Computed values

r2SCAN+rVV10 run on a single Ru adatom on two layers of pseudomorphic Nb on Ta(110) (remark: the added element's arrangement is assumed) finished: nearest-neighbour distance to Nb at the saddle point for the most facile hop = 2.34 Å, Δz from the clean surface's topmost atom, at the saddle point of the hop with the lowest activation energy = 1.74 Å, net atomic charge from Bader analysis at the saddle of the easiest hop = -0.88 e, unsigned Hirshfeld spin moment of the adatom in the transition state for the easiest hop = 0.00 μ_B
r2SCAN+rVV10 run on single adatom of W on the Mo(110) substrate capped with one pseudomorphic Nb layer (remark: the added element's arrangement is assumed) finished: nearest-neighbour distance to Nb at the saddle point for the most facile hop = 2.43 Å, Δz from the clean surface's topmost atom, at the saddle point of the hop with the lowest activation energy = 1.88 Å, net atomic charge from Bader analysis at the saddle of the easiest hop = -0.57 e, unsigned Hirshfeld spin moment of the adatom in the transition state for the easiest hop = 0.00 μ_B
r2SCAN+rVV10 run on a single Mo adatom on two layers of pseudomorphic Nb on W(110) (remark: the added element's arrangement is assumed) finished: nearest-neighbour distance to Nb at the saddle point for the most facile hop = 2.39 Å, Δz from the clean surface's topmost atom, at the saddle point of the hop with the lowest activation energy = 1.79 Å, net atomic charge from Bader analysis at the saddle of the easiest hop = -0.38 e, unsigned Hirshfeld spin moment of the adatom in the transition state for the easiest hop = 0.63 μ_B